Simulation summary

| crystal | space group | case | method | result | experiment |
|---|---|---|---|---|---|
| zinc-blende cadmium(II) sulfide | F-43m, #216 | - | HSE06 | theoretical energy gap 2.1 eV | band gap 2.4 eV (zincblende, 300 K, direct) |
| iron monoaluminide | Pm-3m, #221 | (110) surface plane, slab thickness = 6.1 Å | PBEsol | work function φ 4.6 eV | - |
| PdAu | P2/m | (001) surface, 11.5 Å film | PBEsol | work function φ 5.4 eV | - |
| Co4Pd3 | C2/m, #12 | (100) surface plane, slab thickness = 5.2 Å | PBEsol | net spin moment 1.2 μ_B/atom | - |